[r²SCAN+rVV10] a free-standing (100) film of 5 cation layers cut from antipolar orthorhombic (Pbca) Hf0.5Zr0.5O2, indexed on a 10.0 × 5.2 × 5.1 Å cell, Hf and Zr in alternate planes, bare (remark: not checked against measurements; it may have no barrier to the lower form; only metastable): E_surf (mean of both faces) = 2.32 J/m^2, energy above the bulk monoclinic (P21/c) polymorph = 789.1 meV per cation, energy relative to the most stable structure found for this film = 151 meV per cation, vacuum-level difference ΔE_vac between the two sides (absolute value) = 0.30 eV